Computed values

amorphous In-Zn oxide (In:Zn = 5:1), O atom (neighbours In at 2.09 Å (which has 5 O), In at 2.11 Å (6 O), In at 2.17 Å (6 O), In at 2.40 Å (7 O); 3.95 Å from the defect) at interstitial H (charge -1; as H on metal; nearest metals In at 1.8 Å, In at 1.9 Å, Zn at 2.2 Å, Zn at 3.5 Å and In at 3.5 Å)
functional: HSE06 on r2SCAN geometries
remark: such values missed their lab check; a learned potential made the glass; usually not the lowest form at this charge
quadrupole coupling C_Q of ¹⁷O: 3.58 MHz
field-gradient asymmetry η: 0.48

NiSi thermal ALD on Ni/Si-terminated NiSi(111) using CpNi(NO) followed by SiH2I2, doses: 10 Pa for 2 s then 100 Pa for 10 s, with 5 s purges
functional: a mean-field microkinetic model on optB88-vdW//rev-vdW-DF2 (worse than guessing on published processes)
remark: this model missed its lab check; the model has no sink for the precursor's carbon, so any that stays limits growth; some by-products' volatility is assumed; saturation is unsure, as dense layers rebuild the surface; no growth of NiSi, with solid SiO2 favoured; that may be false, as this functional puts deposition too far uphill; not yet steady
net Ni growth per cycle (300 °C): 0.0093 atoms/nm²
net Si growth per cycle (300 °C): 0.033 atoms/nm²

Si3N4 on (111)-oriented Si, N atom (bonded to 3 Si at 1.69 to 1.77 Å; 3.5 Å from the defect's centre; 0.7 Å into the amorphous Si3N4 from the interface) at an N vacancy (charge +1; 1.2 Å into the amorphous Si3N4 from the interface) in a stack
functional: HSE06
remark: one small model of the interface; atoms move off their sites
intrinsic-atomic-orbital (IAO) charge of N (ground state): -1.08 e

NbN [P-6m2], Ca dissolved, element-rich limits at μi = μi(pure element) or where a vacancy formation energy reaches zero, other compounds neglected
functional: PBEsol on r2SCAN geometries
remark: the same calculation in r2SCAN missed its lab check; a structure wasn't relaxed in its final electronic state; this route is in doubt
equilibrium activation energy of diffusion by Nb vacancies, from its most stable site (Nb-rich): 6.12 eV
equilibrium activation energy of diffusion by Nb vacancies, from its most stable site (N-rich): 3.46 eV

amorphous SrTiO3, reaction Ti-O + NH3 → Ti-NH2 + H-O of one molecule with one Ti-O bond, at one 1.77 Å bond picked for a low transition state, with the attacked Ti bonded to 5 O, and the leaving O to 1 Ti and 3 Sr at angles of 91°, 100° and 147° to the bond
functional: r2SCAN+rVV10
remark: barely checked against measurements; a learned potential made the glass; other bonds change too; probably about 0.2 eV too low, to judge by coupled cluster on molecules; the search is unsure in glasses with a metal; includes the molecule's move from another atom, where it may react more easily; the attacked bond doesn't fully break
activation barrier (from the molecule's lowest state beside the bond): 0.31 eV

interstitial H atom in the vicinity of the a-Al2O3/a-SiO2 interface, depth of 4.3 Å in amorphous SiO2 from interface 2, 1 O neighbor(s) in charge state +1, 1 Si neighbor(s) in charge state -1, EF = E_VBM of a-Al2O3, referenced to molecular H2
functional: r2SCAN
remark: one site in one model; not checked against measurements
formation energy (charge -1): 4.62 eV

Ge(100)-(2×1):H with H–Ge–Ge–H dimers, Si atom (in Cl5Si2; bonded to 3 Cl and Si) of the adsorbed product of the step Ge-H* + Si2Cl6 → Ge-Si(SiCl3)Cl2* + HCl (SiCl3 = trichlorosilyl), areal coverage of 0.78 per square nanometer
functional: HSE06 ΔSCF on r2SCAN+rVV10 geometries
remark: not checked against measurements; the product may have lower forms
core-level Si 2p3/2 binding-energy shift (relative to Si bonded to 3 Cl and Si in gaseous Si2Cl6): -1.77 eV

elementary step SiH2I2* → SiHI2* + H* on the Si-terminated (111) surface of NiSi2 at a preadsorbed Si coverage of 15.6 nm⁻², lateral cell area: 1.15 nm²
functional: harmonic transition-state theory on optB88-vdW//rev-vdW-DF2
remark: the same calculation in rev-vdW-DF2 missed its lab check on clean surfaces' barriers; a lower path, on which other bonds change too, may exist; only an estimate, as no saddle converged
log10 of the forward rate constant in s⁻¹ (200 °C): 6.5
log10 of the forward rate constant in s⁻¹ (300 °C): 7.4
log10 of the forward rate constant in s⁻¹ (400 °C): 8.1
log10 of the reaction probability per collision from the gas (300 °C): -4.5

zinc-blende BAs, complex formed by carbon substituting for arsenic and an arsenic-on-boron antisite defect, charge -1, C3v symmetry, local vibrational mode: the highest of 4, 2-fold degenerate
functional: r2SCAN
remark: the cell may be too small; may depend on the cell's size and k-points
harmonic wavenumber: 845 cm-1
harmonic wavenumber (¹³C in place of ¹²C at the defect's C): 826 cm-1

8-cation-layer α-Al2O3(01-12) slab (corundum, R-3c) in vacuum, clean 2×2 slab cell, 1 La replacing Al per 97 Å² cell, dopants one cation layer below the surface, indices w.r.t. the 4.8 × 4.8 × 13.0 Å cell
functional: r2SCAN on r2SCAN+rVV10 geometries
remark: the same calculation in r2SCAN+rVV10 missed its lab check
segregation energy from the film's middle (negative if favorable): -1.065 eV per La

thermal atomic layer deposition of Mo2N from MoI4 followed by (CH3)2NNH2 on the Mo/N-terminated (001) surface of β-Mo2N, doses: 10 Pa for 2 s then 100 Pa for 10 s, with 5 s purges
functional: a mean-field microkinetic model on optB88-vdW//rev-vdW-DF2 (worse than guessing on published processes)
remark: this model missed its lab check; the model lacks some of a nitride's states, so a lack of growth may be false; growth from the precursor alone may be false; saturation is unsure, as dense layers rebuild the surface; unlimited, CVD-like growth from an endless supply of gas, off the film's composition, with solid C favoured; not yet steady
net Mo growth per cycle (400 °C): 0.23 atoms/nm²
net N growth per cycle (400 °C): 0.23 atoms/nm²

α-cristobalite SiO2(101) with 4.9 single silanols per nm², etch step (*CH2)SiF2(CH3) + HF(g) + H2O(g) → *CH3 + H2O(g) + SiF3(CH3)(g) (HF breaking the last Si-C back bond, with H2O as the proton's relay), 1.63 nm² cell
functional: transition-state theory on RPBE//r2SCAN+rVV10
remark: r2SCAN+rVV10 missed its lab check on barriers
log10 of the rate constant of crossing the barrier in s⁻¹ (from the adsorbed state, 25 °C): -24.5
log10 of the rate constant of crossing the barrier in s⁻¹ (from the adsorbed state, 250 °C): -8.9
log10 of the rate constant of crossing the barrier in s⁻¹ (from the adsorbed state, 600 °C): -0.6